DFT results

Q: What does r2SCAN+U give for rhombohedral Fe2O12P3Sn (No. 167)?
A: The hull distance is 101 meV per atom, the calculated density is 3.75 g/cm³ and the formation energy with SOC is -2.133 eV atom⁻¹.

Task: estimate the DFT (r2SCAN) result for tetragonal Co2CrFe (No. 123).
Answer: real part ε_1 of the complex permittivity for 633 nm light 3.8 and imaginary part of the dielectric function at 633 nm 40

Task: estimate the DFT (r2SCAN) result for NiAsS (Pca21).
Answer: nickel site moment 0.62 Bohr magnetons and sulfur site moment 0.09 Bohr magnetons

Task: estimate the DFT (r2SCAN) result for orthorhombic Ga8La3 (No. 71) (remark: metallic, and in good metals electrons carry most of the heat).
Answer: bulk-to-shear modulus ratio 1.49, longitudinal sound velocity 4.57 km s⁻¹, transverse sound velocity 2.72 km s⁻¹, v_m 3.01 km s⁻¹, T_Debye 320 K and amorphous limit of the lattice thermal conductivity 0.71 W/m·K